reaction Rh(hfac)(CO)2* → Rh(CF3C(O)CC(CF3)O)(CO)2* + H* on Rh(111) precovered with 0.6 hfac per nm², 1.57 nm² cell, hfac: hexafluoroacetylacetonate by harmonic transition-state theory on rev-vdW-DF2 (remark: this method missed its lab check on clean surfaces' barriers; may be too fast, as any rise to the separated fragments isn't counted) => log10 of the forward rate constant in s⁻¹ (200 °C) 1.2, log10 of the forward rate constant in s⁻¹ (300 °C) 3.4, log10 of the forward rate constant in s⁻¹ (400 °C) 4.9, log10 of the reaction probability per collision from the gas (300 °C, if the layer doesn't block it) 0.0
reaction H2* + Br* → HBr* + H* on Al-terminated D023-ZrAl3(110) by harmonic transition-state theory on optB88-vdW//rev-vdW-DF2 (remark: the same calculation in rev-vdW-DF2 missed its lab check on barriers; the saddle has no imaginary mode on a rigid slab) => log10 of the forward rate constant in s⁻¹ (200 °C, per site at unit coverages) -6.4, log10 of the forward rate constant in s⁻¹ (300 °C, per site at unit coverages) -3.6, log10 of the forward rate constant in s⁻¹ (400 °C, per site at unit coverages) -1.6, log10 of the backward rate constant in s⁻¹ (300 °C, per site at unit coverages) 11.2
the reaction Co(Me-amd)2* → Co(CH3NC(CH2)NCH3)(Me-amd)* + H* on Si-terminated CoSi2(111) precovered with 8.1 H per nm², 1.49 nm² cell, Me-amd: N,N'-dimethylacetamidinate by harmonic transition-state theory on optB88-vdW//rev-vdW-DF2 (remark: the same calculation in rev-vdW-DF2 missed its lab check on clean surfaces' barriers; it may split as it lands; the layer has a lower arrangement that the search missed; may be too fast, as any rise to the separated fragments isn't counted) => log10 of the forward rate constant in s⁻¹ (200 °C) -1.8, log10 of the forward rate constant in s⁻¹ (300 °C) 0.6, log10 of the forward rate constant in s⁻¹ (400 °C) 2.2
the reaction Ti(N(CH3)2)4* → Ti(N(CH3)2)3* + N(CH3)2* on Si-terminated C54-TiSi2(111) precovered with 7.7 CH3 per nm², 1.82 nm² cell by harmonic transition-state theory on RPBE//rev-vdW-DF2 (remark: the surface itself rearranges; the barrier may be too high, as the path starts above the reactants' lowest state; the layer rearranges into a higher form than its reference, and a lower one may exist; may be too fast, as any rise to the separated fragments isn't counted; the reactant is unbound in this method, so this means little) => log10 of the forward rate constant in s⁻¹ (200 °C) -29.9, log10 of the forward rate constant in s⁻¹ (300 °C) -22.9, log10 of the forward rate constant in s⁻¹ (400 °C) -18.1